Simulation summary

compound, space group, case, functional, remark, incompressibility [GPa], measured
Mg2LuTaO6, R3, -, MACE-MPA-0 (machine-learned potential), -, 151, -
In2B3N5, I-4m2, -, MACE-MPA-0 (machine-learned potential), doubtful: the cell is unstable against strain in DFT, 245, -
Ca8BiAsTe4Br2, C222, -, PET-OMat-S (machine-learned potential), -, 34, -
LiBi2NbO6, P21/c, -, DFT (PBEsol), -, 97, -
anatase titanium dioxide, -, -, Buckingham (force field), -, 176, "bulk modulus = 179 GPa (anatase, isothermal, high-pressure compression)"
MgNi2Ga, Pm-3m, -, MACE-MPA-0 (machine-learned potential), -, 109, -
BeSc2SiN4, I-42m, -, hybrid DFT (HSE06), -, 169, -
Cu7Cd, Fm-3m, -, hybrid DFT (HSE06), -, 114, -
TeOCl4, I4/m, fixed WOCl4 cell, r2SCAN+rVV10, -, 26, -
LiIn2GaI4, P2/m, -, DFT (PBEsol), -, 19, -
ZrSeS4, P2/m, -, HSE06+D3, -, 30, -
ordered Ge0.5Sn0.5Pb2C2, I-4, -, DFT (PBEsol), -, 84, -
C15 TaCo2, Fd-3m, -, DFT (r2SCAN), -, 229, -
Pu4BiP3, Pm-3m, -, PET-OMat-S (machine-learned potential), -, 69, -
WMoAuAl5, Pmm2, -, PET-MAD-S 1.6 (machine-learned potential), -, 150, -
V3Al, Cmcm, -, PET-OMAD-S (machine-learned potential), -, 156, -
Y3Co7Au2, R-3m, -, MACE-MPA-0 (machine-learned potential), -, 121, -
PtCoNi2B4, Pm, -, PET-OMat-S (machine-learned potential), -, 268, -
Nb4Ru4CN3, P-1, -, PET-MAD-S 1.6 (machine-learned potential), -, 271, -
KNiCl3 (potassium nickel trichloride), Pm-3m, fixed KHgCl3 cell, hybrid DFT (HSE06), -, 10, -
Mg5S2SeTe2, C2/m, -, MACE-MPA-0 (machine-learned potential), -, 52, -
Cs2MnF4 (cesium tetrafluoromanganate(II)), I4/mmm, -, MACE-MPA-0 (machine-learned potential), -, 34, -
BeHgZn3Se5, Imm2, -, PET-OMAD-S (machine-learned potential), -, 62, -
AuAg2Bi4, C2/m, fixed AuAg2Sn4 cell, DFT (PBEsol), -, 124, -
Mn2Fe3Pt5, P4/mmm, on the lattice of Mn2Fe3Ni5, MACE-MPA-0 (machine-learned potential), -, 450, -
Ag6Si, P4/mmm, -, DFT (PBEsol), -, 111, -
CsNbCl3, P63/mmc, -, MACE-MPA-0 (machine-learned potential), doubtful: it relaxed to a cell whose proportions differ from the given one's by over 8%, 15, -
W3Ru2Ni, P4/mmm, -, DFT (PBEsol), -, 309, -
RuPt4NiGe4, Amm2, -, DFT (PBEsol), -, 188, -
NiAg2Cu5, Pmmm, -, PET-OMat-S (machine-learned potential), -, 130, -
Ni3Tl2SeS, R3m, -, MACE-MPA-0 (machine-learned potential), -, 32, -
InBiSi2O7, C2, -, MACE-MPA-0 (machine-learned potential), -, 118, -